| formula | symmetry | method | remark | result |
|---|---|---|---|---|
| Al6 La1 Sr1 | P4/nmm | r²SCAN | the magnetic order is undecided | maximum atomic magnetic moment μ_max 0.20 μB; μ_0M_s 0.00 T; abs((N_↑ − N_↓)/(N_↑ + N_↓)) at E_F 0.0 %; energetic preference for ferromagnetism over the lowest-lying alternative ordering -2 meV per magnetic atom |
| Mn1 Nd1 O1 P1 | P4/nmm | r²SCAN | 4f moments left out | maximum atomic magnetic moment μ_max 3.67 μB; μ_0M_s 0.00 T; energetic preference for ferromagnetism over the lowest-lying alternative ordering -511 meV per magnetic atom |
| Ba2 Ir1 Mn1 Si2 | P-4m2 | r²SCAN | the magnetic order is undecided | maximum atomic magnetic moment μ_max 3.05 μB; μ_0M_s 0.19 T; abs((N_↑ − N_↓)/(N_↑ + N_↓)) at E_F 18 %; energetic preference for ferromagnetism over the lowest-lying alternative ordering 1 meV per magnetic atom |
| Co4 Ge2 Si2 Y3 | I4/mmm | r²SCAN | - | maximum atomic magnetic moment μ_max 0.88 μB; μ_0M_s 0.03 T; abs((N_↑ − N_↓)/(N_↑ + N_↓)) at E_F 10 %; energetic preference for ferromagnetism over the lowest-lying alternative ordering -18.9 meV per magnetic atom |
| BaLa4Cu5O15 | P4/m | r²SCAN | - | maximum atomic magnetic moment μ_max 0.45 μB; μ_0M_s 0.00 T; abs((N_↑ − N_↓)/(N_↑ + N_↓)) at E_F 0.0 %; energetic preference for ferromagnetism over the lowest-lying alternative ordering -8 meV per magnetic atom |
| Cs3Rb4GdO5 | P1 | r²SCAN | the magnetic order is undecided | maximum atomic magnetic moment μ_max 6.80 μB; μ_0M_s 0.24 T; energetic preference for ferromagnetism over the lowest-lying alternative ordering 0.0 meV per magnetic atom |
| As1 Nb1 Se2 | R-3m | r²SCAN | the magnetic order is undecided | maximum atomic magnetic moment μ_max 0.55 μB; μ_0M_s 0.10 T; abs((N_↑ − N_↓)/(N_↑ + N_↓)) at E_F 67 %; energetic preference for ferromagnetism over the lowest-lying alternative ordering 0.0 meV per magnetic atom |
| Co1 Fe1 P4 | P2_1/c | r²SCAN | the magnetic order is undecided | maximum atomic magnetic moment μ_max 0.75 μB; μ_0M_s 0.00 T; abs((N_↑ − N_↓)/(N_↑ + N_↓)) at E_F 0.0 %; energetic preference for ferromagnetism over the lowest-lying alternative ordering -3 meV per magnetic atom |
| rutile FeO2 | - | r²SCAN | - | maximum atomic magnetic moment μ_max 2.93 μB; μ_0M_s 0.00 T; energetic preference for ferromagnetism over the lowest-lying alternative ordering -198 meV per magnetic atom |
| Mn1 Na1 Ni2 O6 | C2 | r2SCAN+U | - | maximum atomic magnetic moment μ_max 2.60 μB; μ_0M_s 0.00 T; energetic preference for ferromagnetism over the lowest-lying alternative ordering -14.1 meV per magnetic atom |
| Li2 Ni2 O3 | R-3m | r²SCAN | - | maximum atomic magnetic moment μ_max 1.63 μB; μ_0M_s 0.00 T; energetic preference for ferromagnetism over the lowest-lying alternative ordering -79 meV per magnetic atom |
| Co1 Fe2 Ni1 | P4/mmm | PBE | - | maximum atomic magnetic moment μ_max 2.79 μB; μ_0M_s 2.01 T; abs((N_↑ − N_↓)/(N_↑ + N_↓)) at E_F 77 %; energetic preference for ferromagnetism over the lowest-lying alternative ordering 22 meV per magnetic atom |